Within PET-MAD-S 1.6+D3(BJ) (machine-learned potential), delafossite silver aluminium oxide [R3̄m] ((0001) plane strained biaxially by +1.6%) is found to have a mean lattice thermal conductivity at 300 K of 37.93 W/(m K), a lattice thermal conductivity across the c axis at 300 K of 37.21 W/(m K), a lattice thermal conductivity along the c axis at 300 K of 39.35 W/(m K) and a mean lattice thermal conductivity at 300 K with a single isotope of each element of 38.34 W/(m K).

ordered Ga₀.₆Al₀.₄As [I4̄m2] was studied in PET-OMat-S (machine-learned potential), where its mean lattice thermal conductivity at 300 K equals 25.50 W/(m K), its lattice thermal conductivity across the c axis at 300 K equals 29.16 W/(m K) and its mean lattice thermal conductivity at 300 K with a single isotope of each element equals 25.85 W/(m K).

InAlO₃ [R3m] (at 6 GPa) was studied in PET-OMat-S (machine-learned potential), where its mean lattice thermal conductivity at 300 K equals 29.59 W/(m K), its lattice thermal conductivity across the c axis at 300 K equals 31.52 W/(m K), its lattice thermal conductivity along the c axis at 300 K equals 25.73 W/(m K) and its mean lattice thermal conductivity at 300 K with a single isotope of each element equals 29.65 W/(m K).

Within r2SCAN meta-GGA, MgZnO2 [Pmmn] (at 4 GPa) is found to have a mean lattice thermal conductivity at 300 K of 16.06 W/(m K) and a mean lattice thermal conductivity at 300 K with a single isotope of each element of 16.39 W/(m K).

Within DFT (PBEsol), SrCdO₂ [R3̄m] (remark: doubtful) is found to have a mean lattice thermal conductivity at 300 K of 5.078 W/(m K), a lattice thermal conductivity across the c axis at 300 K of 5.428 W/(m K), a lattice thermal conductivity along the c axis at 300 K of 4.377 W/(m K) and a mean lattice thermal conductivity at 300 K with a single isotope of each element of 5.119 W/(m K).

cadmium carbodiimide (CdCN₂) [R3̄m] was studied in DFT (PBEsol), where its mean lattice thermal conductivity at 300 K equals 5.899 W/(m K) and its mean lattice thermal conductivity at 300 K with a single isotope of each element equals 5.944 W/(m K).

Within DFT (PBEsol), MgTe [Fm-3m] is found to have a mean lattice thermal conductivity at 300 K of 5.641 W/(m K) and a mean lattice thermal conductivity at 300 K with a single isotope of each element of 5.760 W/(m K).

Within PET-OMAD-S (machine-learned potential), ordered ZnSe₀.₅Te₀.₅ [Pmm2] is found to have a mean lattice thermal conductivity at 300 K of 9.078 W/(m K) and a mean lattice thermal conductivity at 300 K with a single isotope of each element of 9.374 W/(m K).

barium zinc oxysulfide (BaZnOS) [Cmcm] was studied in r2SCAN meta-GGA, where its mean lattice thermal conductivity at 300 K equals 3.236 W/(m K) and its mean lattice thermal conductivity at 300 K with a single isotope of each element equals 3.257 W/(m K).

AlB₃N₄ [P4̄3m] was studied in PET-OMat-S (machine-learned potential), where its mean lattice thermal conductivity at 300 K equals 109.4 W/(m K) and its mean lattice thermal conductivity at 300 K with a single isotope of each element equals 115.5 W/(m K).

In the lab, MgTiO3 (R-3) shows a thermal conductivity of 6.7 W/(m K) (ceramic, 298 K, 1.7% porosity) and a thermal conductivity of 7.53 W/(m K) (commercial dielectric ceramic grade). ilmenite-type magnesium titanium trioxide was studied in PET-MAD-S 1.6 (machine-learned potential), where its mean lattice thermal conductivity at 300 K equals 11.82 W/(m K), its lattice thermal conductivity across the c axis at 300 K equals 11.86 W/(m K), its lattice thermal conductivity along the c axis at 300 K equals 11.74 W/(m K) and its mean lattice thermal conductivity at 300 K with a single isotope of each element equals 11.95 W/(m K).

InVO4 [Pnc2] was studied in PET-MAD-S 1.6 (machine-learned potential), where its mean lattice thermal conductivity at 300 K equals 5.531 W/(m K) and its mean lattice thermal conductivity at 300 K with a single isotope of each element equals 5.535 W/(m K).